Computed values

Crystal & Space group & Functional & Remark & Result \\
\hline
Cr8Nb3Ti & P3m1 & r²SCAN & - & maximum ρλ over the transport axes 25.2 ×10⁻¹⁶ Ω m²; degree of transport spin polarisation -5 % \\
Br6Fr2MoNa & Fm-3m & r²SCAN+U+rVV10 & - & enthalpy of formation -1.57 eV/atom \\
AgHf2Ni2 & P4/mbm & r²SCAN & - & per-atom electron population of the occupied Hf(5d) states 3.2; occupied Hf 5d band center relative to the Fermi level -2.56 eV; per-atom electron population of the occupied Ni(3d) states 8.8; occupied Ni 3d band center relative to the Fermi level -2.38 eV; per-atom electron population of the occupied Ag(4d) states 9.7; occupied Ag 4d band center relative to the Fermi level -5.35 eV \\
CaLaPt5Ge2 & P4/mmm & r²SCAN & - & Ca 3d PDOS at EF (states/eV/Ca atom) 0.28; La 5d PDOS at EF (states/eV/La atom) 0.16; La 4f PDOS at EF (states/eV/La atom) 0.029; Pt 5d PDOS at EF (states/eV/Pt atom) 0.29; Ge 4s PDOS at EF (states/eV/Ge atom) 0.018; Ge 4p PDOS at EF (states/eV/Ge atom) 0.39 \\
aluminium chloride & C2/m & r²SCAN+rVV10 & - & conduction-band effective mass at 16° from [101] 0.88 m₀; conduction-band effective mass at 14° from [10−1] 1.1 m₀; effective electron mass in the b direction 1.3 m₀ \\
β-Zn3(PO4)2 & P21/c & r²SCAN & - & mean Bader atomic volume of zinc 10.0 Å³; mean Bader atomic volume of phosphorus 2.8 Å³; mean Bader atomic volume of oxygen 14.5 Å³ \\
Ba2CdSi2O7 & P-421m & r²SCAN & - & per-atom electron population of the occupied Ba(5p) states 5.9; VBM-referenced center of mass of the occupied Ba 5p partial DOS -10.24 eV; per-atom electron population of the occupied Cd(4d) states 9.9; VBM-referenced center of mass of the occupied Cd 4d partial DOS -6.09 eV; per-atom electron population of the occupied Si(3p) states 0.9; VBM-referenced center of mass of the occupied Si 3p partial DOS -3.65 eV \\
CaAg2F4 & Cmmm & r²SCAN & - & volume per atom 17.1 Å^3/atom \\
Cu2InSc3 & P4/mmm & r²SCAN & - & mean Bader atomic volume of scandium 12.1 Å³; mean Bader atomic volume of copper 23.0 Å³; mean Bader atomic volume of indium 30.1 Å³ \\
Mn3RhTe8 & R-3m & r²SCAN+rVV10 & - & modulus of elasticity in shear 12.1 GPa; Young's modulus of elasticity 32.2 GPa; Poisson's ratio (μ) 0.33; theoretical density 6.70 g/cm^3; inverse volume compressibility 31.6 GPa; A^U 1.2 \\
Ag2MgS4Te & Imma & r²SCAN & - & stiffness matrix element C44 25.0 GPa; stiffness matrix element C55 26.0 GPa; stiffness matrix element C66 28.8 GPa \\
α-chromium oxide hydroxide & R3m & r²SCAN+U+rVV10 & - & dNN(O–H) 1.05 Å; dNN(Cr–O) 1.97 Å \\
Ba2MgPt4In3 & P-4m2 & r²SCAN & - & volume-normalised absorption cross-section of a small spherical particle in water over 400–700 nm 27 μm²/μm³; volume-normalised absorption cross-section of a small spherical particle in water over 700–1350 nm 5.6 μm²/μm³ \\
AuLi2Sn2 & I41/amd & r²SCAN & - & compression modulus 55 GPa \\
Bi2K3PmSe6 & C2/m & r²SCAN+rVV10 & 4f levels left out & calculated smallest direct gap 2.37 eV \\
Mo4NiV5 & P4/mmm & r²SCAN & - & absorptive part of the interband relative permittivity at 3 eV 24; absorptive part of the interband relative permittivity at 5 eV 15 \\